Computed values

cubic HgK4O12Pu3 (Im-3m) | r2SCAN meta-GGA | volume: 15 Å^3/atom
Sc4ZnC2Sb (P-6m2) | r2SCAN meta-GGA | average QTAIM charge of Sc: 1.63 e | average QTAIM charge of Zn: -1.02 e | average QTAIM charge of C: -2.25 e | average QTAIM charge of Sb: -1.02 e
monoclinic BaBr8Pb2Sn (P2/m) | r2SCAN+rVV10 | E_f: -1.3 eV/atom
Rb4LiZn3F12 (Im-3m) | r2SCAN meta-GGA | bulk elastic modulus: 62 GPa
rhombohedral Ca4Ga3 (R-3m) | r2SCAN meta-GGA | hyperbolic window width: 0.00 eV | average interband dielectric loss factor ε″ over the 800–2500 nm band: 35
rhombohedral GdNaSTe (R3m) | r2SCAN+rVV10 | E_f: -1.8 eV/atom
monoclinic AsFrSe3 (P2_1) | r2SCAN+rVV10 shifted to the HSE06 gap | nb(589 nm): 2.61 | 589 nm refractive index for polarization 22° off the c-axis: 2.83 | refractive index at 589 nm in a direction 32° from the a axis: 3.30
CdBiSb (P-1) | r2SCAN+rVV10 | E_f: 0.1 eV/atom